Calculated properties

HfPd2Au (P4/mmm) / r2SCAN meta-GGA / V_zz at the Au nucleus: 22.6 ×10²¹ V/m² / asymmetry parameter of the electric field gradient at Au: 0.00 / abs(C_Q) for Au: 298 MHz / highest Au NQR frequency: 149 MHz
Na₂CrF₈ (C2/m, No. 12) / r²SCAN shifted to the HSE06 gap / theoretical E_onset − E_g: 0.08 eV / direct-transition absorption onset at α = 10 × 10⁴ cm⁻¹: 3.08 eV / direct-transition absorption coefficient α(589 nm): 0.00 per μm / ideal PCE at 0.5 μm absorber thickness (direct transitions only): 10.5 %
BaSr4Te5 (I4/mmm) / HSE06 + spin-orbit coupling / Seebeck coefficient S (undoped, DOS scattering, 900 K): -406 μV K⁻¹
MoCr₃Rh₄ (I4/mmm, No. 139) / r²SCAN + spin-orbit coupling / magnetocrystalline anisotropy coefficient: -0.90 MJ/m³ / magnetocrystalline energy: -0.21 meV per magnetic atom